Computed values

- Pt₂Sc₃Mg in No. 26, point defect Ti_Sc (site 1 of 3), 1 in 12: r2SCAN density of states within about 0.4 eV of the Fermi level 0.757 states/eV per atom
- orthorhombic CoSe2 in Pnnm, Ni substituting for Co, 1 in 8: HSE06 density of states within about 0.4 eV of the Fermi level 0.566 states/eV per atom
- Ti3NbGe5Si3 in P2, neutral Ge vacancy (next to 8 Ge, 2 Nb, 1 Si and 3 Ti), 36-atom cell: r2SCAN density of states within about 0.4 eV of the Fermi level 0.387 states/eV per atom
- ZrCoSi in P4/nmm, Al substituting for Si, 1 in 8: PBEsol density of states within about 0.4 eV of the Fermi level 0.758 states/eV per atom
- Nb4GeSe8 in P-1: GFN1-xTB (tight binding) density of states within about 0.4 eV of the Fermi level 0.791 states/eV per atom
- Ta3Nb2TiC6 in P-1, Si substituting for C (next to 2 Nb, 3 Ta and 1 Ti), 1 in 12: HSE06 density of states within about 0.4 eV of the Fermi level 0.265 states/eV per atom
- NiHfP in No. 187: PBEsol density of states within about 0.4 eV of the Fermi level 0.492 states/eV per atom
- VTa₄S₈ in No. 8: AM05 density of states within about 0.4 eV of the Fermi level 0.554 states/eV per atom, spin polarisation near the Fermi level 29.74 %, largest spin moment on one atom 1.887 μB
- MAX-phase InZr₂N, point defect S_N, 1 in 8: r²SCAN+D3(BJ) density of states within about 0.4 eV of the Fermi level 0.389 states/eV per atom
- Ti6MnP2 in P31m, V substituting for Ti (12-fold site), 1 in 18: PBEsol density of states within about 0.4 eV of the Fermi level 0.964 states/eV per atom
- NiCu₂V in No. 119: TM density of states within about 0.4 eV of the Fermi level 0.889 states/eV per atom, spin polarisation near the Fermi level 27.07 %, largest spin moment on one atom 0.896 μB
- Ba3LaAg4 in P4/mmm, neutral La interstitial, 32-atom cell: PBEsol density of states within about 0.4 eV of the Fermi level 0.835 states/eV per atom
- Al₂PtRh in No. 65, neutral point defect Rh_Al, 32-atom cell: PBEsol density of states within about 0.4 eV of the Fermi level 0.319 states/eV per atom
- Pd₁₄FeNb in No. 123, point defect Au_Pd (site 4 of 5), 1 in 28: PBEsol density of states within about 0.4 eV of the Fermi level 1.034 states/eV per atom, spin polarisation near the Fermi level -9.18 %, net spin moment of the cell 8.326 μB, largest spin moment on one atom 3.305 μB
- Cu₂SiTe₄ in No. 111, point defect Sb_Cu, 1 in 8: HSE06 density of states within about 0.4 eV of the Fermi level 0.398 states/eV per atom
- PbCa₁₀Sb₅ in No. 38, middle pair: HSE06 (remark: doubtful: the average over energy may be far from the value at the Fermi level itself, and can even change the other way) density of states within about 0.4 eV of the Fermi level 0.175 states/eV per atom
- TiHfGe₄ in No. 12, point defect Ta_Ti, 1 in 6: vdW-DF3-opt1 density of states within about 0.4 eV of the Fermi level 0.568 states/eV per atom
- Al₂Cr in No. 141: optB86b-vdW density of states within about 0.4 eV of the Fermi level 0.689 states/eV per atom, spin polarisation near the Fermi level 28.73 %, largest spin moment on one atom 2.298 μB
- Pt₁₄VTa in No. 123, neutral vanadium-on-Pt antisite (site 1 of 5), 32-atom cell: r2SCAN density of states within about 0.4 eV of the Fermi level 0.931 states/eV per atom, spin polarisation near the Fermi level 19.81 %, largest spin moment on one atom 1.716 μB
- Al₂CuAg₂ in No. 166: PBEsol density of states within about 0.4 eV of the Fermi level 0.308 states/eV per atom
- PdNiHf₁₀ in No. 12: LDA density of states within about 0.4 eV of the Fermi level 1.153 states/eV per atom
- Ag₅Au₇ in No. 12, point defect Zn_Ag (next to 5 Ag and 7 Au), 1 in 15: LDA density of states within about 0.4 eV of the Fermi level 0.273 states/eV per atom
- Al₈RhNi₇ in No. 227, far pair: HSE06 density of states within about 0.4 eV of the Fermi level 0.280 states/eV per atom
- AgSc₃Mg₂ in No. 123: vdW-DF3-opt1 density of states within about 0.4 eV of the Fermi level 1.105 states/eV per atom
- CaLaZnIn in F-43m, Pb substituting for In, 1 in 8: r²SCAN+SOC density of states within about 0.4 eV of the Fermi level 0.547 states/eV per atom
- iron monosilicide (FeSi) in No. 221, point defect Ir_Si, 1 in 16: HSE06 (remark: doubtful: the average over energy may be far from the value at the Fermi level itself, and can even change the other way) density of states within about 0.4 eV of the Fermi level 0.235 states/eV per atom
- Ta2V3Co in R-3m: LAK density of states within about 0.4 eV of the Fermi level 0.999 states/eV per atom
- ZnPd₂Si₂ in No. 12: LDA density of states within about 0.4 eV of the Fermi level 0.309 states/eV per atom
- MoNbTaZrS₈ in No. 25: r²SCAN+rVV10 density of states within about 0.4 eV of the Fermi level 0.366 states/eV per atom, spin polarisation near the Fermi level 20.34 %, largest spin moment on one atom 0.439 μB
- Co₉WNb₂ in No. 160, neutral point defect Vac_Co (site 3 of 3), 36-atom cell: r²SCAN+rVV10 density of states within about 0.4 eV of the Fermi level 0.852 states/eV per atom
- Sn₃GaLa₄ in No. 25, point defect Pb_Sn (site 2 of 3), 1 in 12: HISS density of states within about 0.4 eV of the Fermi level 0.636 states/eV per atom
- Ca2Pd2Zn in C2/m: HSE06 density of states within about 0.4 eV of the Fermi level 0.335 states/eV per atom